With DFT (r2SCAN), we obtain for NbPdPtTa (P4mm) a Ta 5d projected DOS at the Fermi level (states/eV per Ta atom) of 0.58, a Nb 4d projected DOS at the Fermi level (states/eV per Nb atom) of 0.87, a Pd 4d projected DOS at the Fermi level (states/eV per Pd atom) of 0.15 and a Pt 5d projected DOS at the Fermi level (states/eV per Pt atom) of 0.14. With DFT (r2SCAN), we obtain for Ba7CaIr2O12 (R32) a local magnetic moment on Ir of 0.47 Bohr magnetons. With DFT (r2SCAN), we obtain for ZrTa6C3S6 (C2/m) a ħω_p of 2.96 eV, a √⟨v_F²⟩ of 3.99 ×10⁵ m/s, a ρ0λ product of 24.2 ×10⁻¹⁶ Ω m², an ωp,min of 2.05 eV, a largest intraband plasma frequency of 3.36 eV and a product of resistivity and electron mean free path along the most favourable axis of 19.1 ×10⁻¹⁶ Ω m². With DFT (r2SCAN), we obtain for DyNiSi2 (Cmcm) a Dy 5d projected DOS at the Fermi level (states/eV per Dy atom) of 0.48, a Ni 3d projected DOS at the Fermi level (states/eV per Ni atom) of 0.32 and a Si 3p projected DOS at the Fermi level (states/eV per Si atom) of 0.19. With DFT (r2SCAN), we obtain for La5Ru3Ga2 (I213) a CIELAB lightness L* of 80, an a* value of -2, a color parameter b* of 1 and a C*ab of 2. With DFT (r2SCAN), we obtain for RbLi3U4S12 (Im-3) an energy above hull (E_hull) of 78 meV/atom, an E_coh per atom of 4.67 eV atom⁻¹, a density of 5.00 g/cm^3 and a formation energy per atom including spin-orbit coupling of -1.549 eV atom⁻¹. With r²SCAN+rVV10, we obtain for Sb-121 Moessbauer spectrometry of Ag2CsSbSe4 (I222) a Sb Mössbauer isomer shift with respect to InSb of 1.11 mm/s, a Sb Mössbauer quadrupole coupling constant e²qQ of -0.16 mm/s, a Vzz(Sb) of 0.36 ×10²¹ V/m² and an asymmetry parameter of the electric field gradient at Sb of 0.05. With DFT (r2SCAN), we obtain for CaYNi (C2/m) a N(EF) of 0.79 per eV per atom. Calculations on C2MoPr2 (P4_2/mnm) with DFT (r2SCAN) yield an unscreened free-electron (Drude) plasma energy of 2.11 eV, a smallest eigenvalue of the unscreened plasma frequency tensor of 1.19 eV, a lowest plasmon excitation energy of 14.08 eV, an αs (opaque sample) of 48 %, a T_vis of a 10 nm film of 30 % and a hyperbolic bandwidth of 0.00 eV. Calculations on CoGa5Tm (P4/mmm) with DFT (r2SCAN) yield an average interband contribution to Im(ε) in the 800–2500 nm range of 29. Calculations on cesium thorate (C2/m) with DFT (r2SCAN) yield an average volume per atom of 22.4 A^3/atom. With hybrid DFT (HSE06), we obtain for TlLaCu2F8 (I422) a calculated band-gap energy of 3.99 eV. With r²SCAN+rVV10, we obtain for BrFIPu (R3m) a magnitude of CQ(Br) of 27.2 MHz, a highest NQR transition frequency for Br of 13.6 MHz, a Vzz(F) of -6.43 ×10²¹ V/m² and an asymmetry parameter of the electric field gradient at F of 0.00. Calculations on barium zirconium selenide (C222_1) with r²SCAN+rVV10 yield an αs (opaque sample) of 71 %, a T_vis of a 10 nm film of 55 %, a hyperbolic bandwidth of 0.00 eV and an average interband contribution to Im(ε) in the 800–2500 nm range of 5.1. Calculations on Ge4La2Rh3Sn (P-4m2) with DFT (r2SCAN) yield an average interband contribution to Im(ε) in the 800–2500 nm range of 30. With DFT (r2SCAN), we obtain for Nb3AsP6O24 (R3) a splitting of the top two valence bands of 1.09 eV.